DFT results

[r²SCAN on HSE06 geometries] α-Al2O3 (R-3c), point defect Mo_Al, Q = +1, S = 1, ~C1: summed spin population Σρ(Al) = 0.04 electrons, summed spin population Σρ(Mo) = 1.56 electrons, summed spin population Σρ(O) = 0.40 electrons
[r²SCAN+rVV10] clean (111) surface of rhodium, gain peak (mostly the umbrella of CH3 bonded to In) in the infrared difference spectrum (after less before, reacting groups only, field normal to the surface, 20 cm-1 line width) of the step InMe3 → InMe2* + Me*, 1.0 nm² per periodic cell (remark: such values missed their lab check in r2SCAN+rVV10; the product may have lower forms): vibrational frequency in the harmonic approximation = 1121 1/cm